DFT results

## Zn2SnO4 (P4122) with Sb at 3.1×10²¹ cm⁻³ on 12.5% of Zn sites, periodic array of neutral dopants, site beside 4 O, at the undoped r2SCAN lattice, site symmetry 2, no spin-orbit coupling
r2SCAN results
remark: not checked against measurements; its carriers are neither clearly free nor bound; the conduction band edge is ill-defined
E(lowest split CBM level, doped) − E_CBM(undoped): -1.920 eV
unfolded spectral weight of the lowest component of the split conduction band minimum: 35 %
energy shift on doping of the second-lowest component of the split conduction band minimum: 0.740 eV
unfolding weight of the second CBM sublevel in order of increasing energy: 50 %